Calculated properties

Ta diffusing along the Σ11 (113)[1-10] STGB of fcc Rh by DFT-PBEsol (remark: the same calculation in r2SCAN missed its lab check) => Ta–V pair migration energy along [1-10] (Rh sites) 0.98 eV, Ta–V pair migration energy along [33-2] (Rh sites) 2.08 eV